Compound, Symmetry, Case, Theory, Remark, Net magnetic moment [μB/atom]
TaVO4, "P2/m, #10", -, PBEsol+U, not the ground state, 0.00
RhCo, P-6m2, +2% biaxial strain in the (0001) plane, MS2, -, 1.37